compound	symmetry	theory	shear modulus [GPa]	modulus of elasticity in tension [GPa]	measured
LuTa₄Re₃Os₂	R3̄m, #166	DFT (r2SCAN)	144	366	-
BaRuO3	Pmn21	DFT (r2SCAN)	38	98	-
Hf₉Si₈N₁₆	P3̄1m, #162	DFT (r2SCAN)	93	236	-
NiPtSi	P-62m	DFT (r2SCAN)	68	187	-
GdIn₃Ga₈F₃₆	P321, #150	DFT (r2SCAN)	33	72	-
Nb₂Be₁₇	P6₃/mmc, #194	DFT (r2SCAN)	155	342	Nb2Be17 (hR19, R-3m): Young's modulus = 320 GPa; Nb2Be17 (hR19, R-3m): shear modulus = 143 GPa
D024 HfPd₃	P6₃/mmc, #194	DFT (r2SCAN)	90	235	-
Zn₃Ga₄Al₃Ge₃N₁₃	P2₁, #4	DFT (r2SCAN)	113	283	-
Ca2Pd2Ge3	Cmcm	DFT (r2SCAN)	48	122	-
KCuCr₂O₄	P3̄m1, #164	r²SCAN+U	66	171	-
NaCa₁₂BiSn₄Te₁₈	P4/mmm, #123	DFT (r2SCAN)	25	62	-
Tl₂UCl₅	Pnma, #62	r²SCAN+rVV10	12	30	-